Calculated properties

We ran RPBE on Al at the Σ9 (114)[1-10] symmetric tilt grain boundary in bcc W (1.17 solute atoms per nm²) (remark: the same calculation in r2SCAN missed its lab check) and found that its segregation energy at the most stable site, relative to the most stable site in bulk W (negative = bound) is -0.61 eV.